PBEsol ΔSCF on r2SCAN+rVV10 geometries run on α-quartz SiO2(0001) with a geminal silanol density of 9.7 nm⁻², C atom (in C3H10N, which has no bond to the surface; bonded to 3 H and C) of reacted HNEtMe (turned into C3H10N (with H from the slab, with no bond to the surface)), coverage 0.70 per nm² (remark: its lab check passed, but had no case like this; other products may be lower) finished: core-level C 1s binding energy (from the vacuum level of the adsorbate-free surface, calibrated to one measured line) = 291.06 eV